First-principles data

compound	system	functional	remark	A_iso(⁶⁷Zn) [MHz]	smallest-magnitude principal value of the ⁶⁷Zn hyperfine tensor [MHz]	principal ⁶⁷Zn hyperfine coupling constant of intermediate magnitude [MHz]	⁶⁷Zn hyperfine principal value (largest in magnitude) [MHz]
In-Ga-Zn oxide (amorphous, 3:2:1 metal atomic ratio)	Zn atom (neighbours O at 1.92, 2.00, 2.01 and 2.05 Å; nearest metal Ga at 2.99 Å; 2.05 Å from the defect) at an O vacancy with one H 3.4 Å away (charge 0; as H on metal; the missing O was bonded to 1 Ga and 3 Zn; the metals nearest to the vacant site are Zn at 1.7 Å, Ga at 1.8 Å, Zn at 2.0 Å, In at 3.2 Å and Ga at 3.5 Å)	LAK on r2SCAN geometries	not checked against measurements; a learned potential made the glass; the isotropic part lacks core polarization; this form is never the stable one in HSE06	-10.4	-9.5	-9.8	-11.8
Ga-Zn-O in the amorphous phase (Ga:Zn at. ratio 1:5)	Zn atom (neighbours O at 1.89, 1.94 and 1.98 Å; nearest metal Zn at 2.65 Å; 1.91 Å from the defect) at an O vacancy holding one H (charge 0; as H on metal; the missing O was bonded to 4 Zn; nearest metals Zn at 1.9 Å, Zn at 2.0 Å, Zn at 2.1 Å, Zn at 2.4 Å and Zn at 3.6 Å)	DFT-r2SCAN	not checked against measurements; a learned potential made the glass; the isotropic part lacks core polarization; this form is never the stable one in HSE06	168	157	160	188